As measured, undoped ZnTiO3 (R-3) has a band gap of 3.1 eV.
Task: estimate the CAM-B3LYP result for Ni substituting for Ti in LiNbO3-type ZnTiO3 (space group R3c) (1 in 8).
Answer: theoretical width of the largest electronic gap close to E$_{F}$ 5.638 eV and theoretical electronic gap between occupied and empty levels 5.638 eV